First-principles data

Ir-193 Moessbauer spectrometry of IrMg8Rh2 [C2/m] was studied in DFT-r2SCAN, where its isomer shift against Ir metal (Ir) equals 0.25 mm/s.
The 193Ir Mössbauer spectrum of Fe3Rh4Ir [Pmma] was studied in DFT-r2SCAN, where its isomer shift against Ir metal (Ir) equals 0.86 mm/s.
Ir-193 Moessbauer spectrometry of IrLiLu2 [Fm-3m] was studied in DFT-r2SCAN, where its isomer shift against Ir metal (Ir) equals 2.03 mm/s and its quadrupole splitting (Ir) equals 0.00 mm/s.
Ir-193 Moessbauer spectrometry of Ir2Mg2Si3 [C2/m] was studied in DFT-r2SCAN, where its isomer shift against Ir metal (Ir) equals 0.69 mm/s.
The 193Ir Mössbauer spectrum of Y2Rh3Ir2B4 [Fmmm] was studied in DFT-r2SCAN, where its isomer shift against Ir metal (Ir) equals -0.27 mm/s.
Within DFT-r2SCAN, Ir-193 Moessbauer spectrometry of Al3Ir [P63/mmc] is found to have an isomer shift against Ir metal (Ir) of 0.58 mm/s.
Ir-193 Moessbauer spectrometry of Ge2IrSiSr [I4mm] was studied in DFT-r2SCAN, where its isomer shift against Ir metal (Ir) equals 0.39 mm/s.
The 193Ir Mössbauer spectrum of La7IrI12 [R-3] was studied in r2SCAN+rVV10, where its isomer shift against Ir metal (Ir) equals 3.62 mm/s.
Within DFT-r2SCAN, Ir-193 Moessbauer spectrometry of IrPtZn2 [P4/mmm] is found to have an isomer shift against Ir metal (Ir) of -1.37 mm/s.
Within DFT-r2SCAN, the 193Ir Mössbauer spectrum of SrIrTeO6 [P-31c] is found to have an isomer shift against Ir metal (Ir) of -0.96 mm/s.
Within DFT-r2SCAN, Ir-193 Moessbauer spectrometry of CaIr2NbTa [I-4m2] is found to have an isomer shift against Ir metal (Ir) of 2.86 mm/s.
Ir-193 Moessbauer spectrometry of BaIrNiSi2 [I-4m2] was studied in DFT-r2SCAN, where its isomer shift against Ir metal (Ir) equals 0.78 mm/s.
The 193Ir Mössbauer spectrum of YMgIrPd [F-43m] was studied in DFT-r2SCAN, where its isomer shift against Ir metal (Ir) equals 1.21 mm/s and its quadrupole splitting (Ir) equals 0.00 mm/s.
The 193Ir Mössbauer spectrum of HfRuIrZn [F-43m] was studied in DFT-r2SCAN, where its isomer shift against Ir metal (Ir) equals 0.22 mm/s and its quadrupole splitting (Ir) equals 0.00 mm/s.
Ir-193 Moessbauer spectrometry of Cl6GaIr [C2] was studied in r2SCAN+rVV10, where its isomer shift against Ir metal (Ir) equals -1.83 mm/s.
Within DFT-r2SCAN, Ir-193 Moessbauer spectrometry of IrO4Sr [Pbcm] is found to have an isomer shift against Ir metal (Ir) of 0.45 mm/s.
Ir-193 Moessbauer spectrometry of CaIrO6Sr2 [Fm-3m] was studied in DFT-r2SCAN, where its isomer shift against Ir metal (Ir) equals 1.25 mm/s.
Within DFT-r2SCAN, Ir-193 Moessbauer spectrometry of CaInIr [Pnma] is found to have an isomer shift against Ir metal (Ir) of 0.86 mm/s.
The 193Ir Mössbauer spectrum of La4IrPSe2 [P2/m] was studied in r2SCAN+rVV10, where its isomer shift against Ir metal (Ir) equals 3.74 mm/s.
Within DFT-r2SCAN, Ir-193 Moessbauer spectrometry of Ca2Ir2Mg [Immm] is found to have an isomer shift against Ir metal (Ir) of 1.70 mm/s.
Ir-193 Moessbauer spectrometry of Ga2Ir2Sr3 [Pbcm] was studied in DFT-r2SCAN, where its isomer shift against Ir metal (Ir) equals 0.94 mm/s.
Within DFT-r2SCAN, Ir-193 Moessbauer spectrometry of B2CaIrRu [I-4m2] is found to have an isomer shift against Ir metal (Ir) of 0.64 mm/s.
Ir-193 Moessbauer spectrometry of FIrSe2 [P3m1] was studied in r2SCAN+rVV10, where its isomer shift against Ir metal (Ir) equals -0.30 mm/s.
The 193Ir Mössbauer spectrum of CaMg3Ir [P21/m] was studied in DFT-r2SCAN, where its isomer shift against Ir metal (Ir) equals 0.86 mm/s.
Ir-193 Moessbauer spectrometry of IrNiSe4 [P2/m] was studied in r2SCAN+rVV10, where its isomer shift against Ir metal (Ir) equals -0.45 mm/s.
Ir-193 Moessbauer spectrometry of IrO5Sr2 [Pnma] was studied in DFT-r2SCAN, where its isomer shift against Ir metal (Ir) equals 0.96 mm/s.
The 193Ir Mössbauer spectrum of Ca3LaIr [C2/m] was studied in DFT-r2SCAN, where its isomer shift against Ir metal (Ir) equals 2.73 mm/s.
Within DFT-r2SCAN, Ir-193 Moessbauer spectrometry of B4IrZr [Pbam] is found to have an isomer shift against Ir metal (Ir) of -0.31 mm/s.
The 193Ir Mössbauer spectrum of Y3Mg3Ir2Pt [P-62m] was studied in DFT-r2SCAN, where its isomer shift against Ir metal (Ir) equals 2.17 mm/s.
Within DFT-r2SCAN, Ir-193 Moessbauer spectrometry of IrNd3O7 [Pm] is found to have an isomer shift against Ir metal (Ir) of -0.13 mm/s.
The 193Ir Mössbauer spectrum of Y2FeIrGa4 [Amm2] was studied in DFT-r2SCAN, where its isomer shift against Ir metal (Ir) equals 0.20 mm/s.
Within DFT-r2SCAN, Ir-193 Moessbauer spectrometry of IrMo2Nb3 [Cmmm] is found to have an isomer shift against Ir metal (Ir) of 1.46 mm/s.